Crystal  Space group  Case  Functional  Migration barrier for Li by vacancies along the easiest path, by a learned potential [eV]
Li5Hg2As3Se12  I-4, tetragonal  ion: Li, by: vacancy, directions: 1  a learned potential (on structures that it relaxed and DFT didn't)  0.33